Calculated properties

With r²SCAN, we obtain for ZnO (zinc oxide) (space group P6₃mc, no. 186) (wurtzite structure, under a constant hydrostatic tension of 2 GPa, in shear on (0001) along [1-100], other stresses relaxed, stress and strain counted from the hydrostatic state) a lowest phonon frequency (over a small supercell's wavevectors without the translations, negative if imaginary, at 31.5% shear strain) of 1.18 THz.
Calculations on Ti₂AlC (space group P6₃/mmc, no. 194) (MAX-phase structure, in tension along [10-10], other stresses relaxed) with r²SCAN yield a lowest phonon frequency (over a small supercell's wavevectors without the translations, negative if imaginary, at 10% tensile strain) of 2.77 THz and a lowest phonon frequency (over a small supercell's wavevectors without the translations, negative if imaginary, at 12.5% tensile strain) of 2.16 THz.
Calculations on Ru₂Al₃ (space group I4/mmm, no. 139) (Os2Al3-type structure, in shear on (001) along [010], other stresses relaxed) with r²SCAN yield a lowest phonon frequency (over a small supercell's wavevectors without the translations, negative if imaginary, at 17.5% shear strain) of 1.79 THz.
With r²SCAN, we obtain for LiF (lithium fluoride) (space group Fm-3m, no. 225) (in tension along [100], other stresses relaxed) (remark: past the first instability in r2SCAN) a lowest phonon frequency (over a small supercell's wavevectors without the translations, negative if imaginary, at 10% tensile strain) of -3.22 THz and a lowest phonon frequency (over a small supercell's wavevectors without the translations, negative if imaginary, at 15% tensile strain) of -4.94 THz.
Calculations on TaAl₃ (tantalum trialuminide) (space group I4/mmm, no. 139) (D022 structure, under a constant hydrostatic pressure of 4 GPa, in tension along [001], other stresses relaxed, stress and strain counted from the hydrostatic state) with r²SCAN yield a lowest phonon frequency (over a small supercell's wavevectors without the translations, negative if imaginary, at 15% tensile strain) of 1.19 THz.
With GGA-PBEsol, we obtain for Co (cobalt) (space group P6₃/mmc, no. 194) (under a constant hydrostatic pressure of 4 GPa, in shear on (0001) along [1-100], other stresses relaxed, stress and strain counted from the hydrostatic state) a lowest phonon frequency (over a small supercell's wavevectors without the translations, negative if imaginary, at 8.8% shear strain) of 1.73 THz.
With r²SCAN, we obtain for KTaO₃ (potassium tantalate) (space group Pm-3m, no. 221) (cubic perovskite structure, in shear on (001) along [110], other stresses relaxed) a lowest phonon frequency (over a small supercell's wavevectors without the translations, negative if imaginary, at 3.5% shear strain) of 0.66 THz.
With r²SCAN, we obtain for TiAl (titanium aluminide) (space group P4/mmm, no. 123) (L10 structure, in shear on (111) along [1-10], other stresses relaxed) (remark: run without spin, though a magnetic state lies lower at the highest stress) a lowest phonon frequency (over a small supercell's wavevectors without the translations, negative if imaginary, at 21% shear strain) of -0.33 THz.
Calculations on PtAl₂ (platinum dialuminide) (space group Fm-3m, no. 225) (fluorite-type structure, under a constant hydrostatic pressure of 4 GPa, in shear on (001) along [110], other stresses relaxed, stress and strain counted from the hydrostatic state) with r²SCAN yield a lowest phonon frequency (over a small supercell's wavevectors without the translations, negative if imaginary, at 7% shear strain) of 1.24 THz.
Calculations on InAs (indium arsenide) (space group F-43m, no. 216) (in compression along [100], other stresses relaxed) with r²SCAN yield a lowest phonon frequency (over a small supercell's wavevectors without the translations, negative if imaginary, at 20% compressive strain) of 0.82 THz.
With r²SCAN, we obtain for WC (tungsten carbide) (space group P-6m2, no. 187) (WC-type structure, in hydrostatic tension) (remark: past the first instability in r2SCAN) a lowest phonon frequency (over a small supercell's wavevectors without the translations, negative if imaginary, at 12% mean linear strain) of -4.42 THz.